clean (111) surface of platinum, reaction MoO2Cl2 → MoO2Cl* + Cl*, A = 1.07 nm² per cell / optB88-vdW//r2SCAN+rVV10 (remark: r2SCAN+rVV10 missed its lab check on barriers; a higher saddle may lie on the way; a lower path may exist; its electronic state is in doubt; the adsorbed molecule has a nearly broken bond) / energy barrier with respect to the adsorbed state: 0.10 eV